Computed values

Within ωB97M-V/SMD//B3LYP-D4, the aqueous cleavage of the Si-Si bond of Si(SiH3)2(OH)-SiH3 (a cluster model of silicon) by OH⁻ (no further explicit waters, etchant at 1 mol/L, associative path) (remark: this method missed its lab check; with so few waters the separated reactants lie too high, so the etchant seems too reactive) is found to have an Eel(reactant complex) − Eel(separated reactants) of -86.5 kJ/mol, an electronic energy of the first saddle point (Si–O bond making with H transfer) relative to the separated-reactant asymptote of -33.9 kJ/mol, a relative electronic energy of the first intermediate (adduct, separated reactants = 0) of -83.7 kJ/mol, an electronic energy of TS2 (Si–Si bond cleavage) relative to separated reactants of -67.7 kJ/mol, an Eel(INT2, bond cleaved, new group on the center) − Eel(separated reactants) of -81.7 kJ/mol and an electronic energy ΔE of the third TS (transfer of H) measured from the isolated reactants of -65.1 kJ/mol.
Within LAK on r²SCAN geometries, an In atom (bonded to 4 O and 1 H; to 5 O without the defect; 1.93 Å from the defect) at an O vacancy holding two H (charge +2; as one H on metal and a hydroxyl; the missing O was bonded to 1 In and 2 Ga; nearest metals Ga at 1.9 Å, In at 1.9 Å, Ga at 3.1 Å, Ga at 3.2 Å and Ga at 3.6 Å) in amorphous In-Ga-Zn oxide (In:Ga:Zn = 2:3:1) (remark: such values missed their lab check, which had only other elements; a learned potential made the glass; includes a lasting rearrangement of the glass) is found to have an indium-115 quadrupolar coupling C_Q of 217 MHz.
An O atom (bonded to 1 In and 2 Ga; 3.39 Å from the defect) at an O vacancy holding one H (charge -1; as H on metal; the missing O was bonded to 4 In; nearest metals In at 2.0 Å, In at 2.1 Å, In at 2.3 Å, In at 2.4 Å and In at 3.8 Å) in a-InGaO (In:Ga = 1:1) was studied in r²SCAN (remark: not checked against measurements; a learned potential made the glass; it may ionize in a larger cell; metals trap two of the electrons, and in HSE06 such forms are almost never as stable as charge +1; without the cell's charged background, about 0.2 eV higher per unit of positive charge; with the core hole its sign may differ), where its O 1s BE shift (initial state only) vs. mean O BE of the defect-free film equals 0.49 eV and its initial-state O 1s core-level shift (CLS) from the same atom's binding energy in the pristine structure equals 0.15 eV.
The band of the antisymmetric Hf-O stretch of O bonded to three Hf (mixed with the skeletal bend at Hf bonded to seven O; one mode per cell) at the reacting site before the step HfCl3* → HfCl2* + Cl* (earlier: HfCl4 dissociates at its bond to Cl) on pristine m-HfO2(-111) surface (computational cell 1.3 nm² in area) was studied in PBEsol (remark: not checked against measurements), where its surface-normal component of the infrared intensity per cell equals 59 km/mol.
A Ga atom (with a share of the trapped electrons; neighbours O at 1.88, 1.90 and 1.92 Å; nearest metal In at 2.60 Å; 2.47 Å from the defect) at interstitial H (charge -1; as a hydroxyl; nearest metals Ga at 2.5 Å, Ga at 2.6 Å, In at 2.8 Å, In at 3.0 Å and In at 3.1 Å) in a-InGaO (In:Ga = 1:2) was studied in HSE06 ΔSCF on r²SCAN geometries (remark: not checked against measurements; a learned potential made the glass; metals trap two of the electrons, and in HSE06 such forms are almost never as stable as charge +1; includes a lasting rearrangement of the glass; without the cell's charged background, about 0.2 eV higher per unit of positive charge), where its EB(Ga 2p) − ⟨EB(Ga 2p, defect-free film)⟩ equals 0.01 eV.
RuCl2(CO)3(a) → RuCl2(CO)2(a) + CO(a) on Al-terminated RuAl(100) with 5.6 adsorbed CH3 per nm² (slab area 1.07 × 10⁻¹⁴ cm² per cell) was studied in rev-vdW-DF2 (remark: this method missed its lab check on clean surfaces' barriers; the layer rearranges into a higher form than its reference, and a lower one may exist), where its activation energy from the adsorbed reactant equals 1.04 eV.
Within r²SCAN, an In atom (bonded to 5 O; to 6 O without the defect; 3.71 Å from the defect) at interstitial H (charge -1; as H on metal; nearest metals Ga at 1.6 Å, In at 2.3 Å, In at 2.9 Å, In at 3.5 Å and In at 3.6 Å) in a-InGaO (In:Ga = 2:1) (remark: not checked against measurements; a learned potential made the glass; usually not the lowest form at this charge; includes a lasting rearrangement of the glass; without the cell's charged background, about 0.2 eV higher per unit of positive charge; with the core hole its sign may differ) is found to have an In 1s BE shift (initial state only) vs. mean In BE of the defect-free film of -0.17 eV and an initial-state In 1s core-level shift (CLS) from the same atom's binding energy in the pristine structure of 0.12 eV.
the O-O-bond-conserving cleavage of the Si-N bond of Si(NH2)(OH)2-NH2 by anionic HO2⁻ in water (cluster model of silicon nitride) (3 additional explicit H₂O, etchant at 1 mol L⁻¹, associative reaction path) was studied in DLPNO-CCSD(T)/CBS//B3LYP-D4 plus ωB97M-V/SMD solvation (remark: this method missed its lab check; ωB97M-V's Si-N barriers are far below those from measured etch rates), where its ΔG‡ at 25 °C (maximum rise in G from the reactants or any prior minimum) equals 33.8 kJ/mol and its per-bond log10 TST rate (rate in s⁻¹) for 1 M etchant at T = 25 °C equals 6.9.
A nitrogen interstitial defect (N_i) in B-Nb2O5 (dopant-favourable growth limit, μ_N − μ_N(elemental) = -1.03 eV) was studied in r²SCAN with HSE06 band edges (remark: a lower state may be missing; the guest may have taken a host atom's site; an unsure finite-size correction; not checked against measurements), where its defect formation energy at the valence band maximum (q = +5) equals -6.01 eV.
Within rev-vdW-DF2, AlH(CH3)2(ads) → AlH(CH3)(ads) + CH3(ads) on Al3Ta(110) (Al termination, I precoverage 5.7 nm⁻²) (slab area 1.4 × 10⁻¹⁴ cm² per cell) (remark: this method puts whole depositions too far uphill; an adsorbed state may be short-lived; the layer rearranges into a higher form than its reference, and a lower one may exist) is found to have a reaction energy relative to isolated adsorbed species, without coadsorbate interactions of 0.24 eV.
the gas-phase oxidative addition Rh(acac)(cod) + CH3OH → RhH(CH3O)(acac)(cod) (acac: acetylacetonate, cod: 1,5-cyclooctadiene) was studied in PBE0-D3(BJ)//ωB97X-D3(BJ) (remark: the same calculation in ωB97M-V missed its lab check on activation energies), where its Δ‡H at 298 K (singlet PES, referenced to separated reactants) equals 159.9 kJ/mol.
Within r²SCAN molecular dynamics, the recoil ejection of O from the surface of rearranged form of fluorinated β-Ga2O3(010), with terminal F and bridging F (kick 50° from the outward normal at a random open azimuth to the O atom, which has 3 O-Ga bonds to the surface and lies 1.75 Å below the highest atom, 1.37 nm² cell at 0 K, one trajectory after a recoil of 12.45 eV) is found to have a m(O) within the atomic spheres at t = 82.7 fs of 1.57 Bohr magnetons.